Simulation summary

- Bi3BrO4 [P4/mmm, No. 123]: r2SCAN lowest q = 0 optical phonon frequency ν_opt (minus sign if imaginary) 55.11 1/cm, ⟨ε∞⟩ 5.973, polarization-averaged long-wavelength refractive index 2.444, Δn (ne − no) -0.171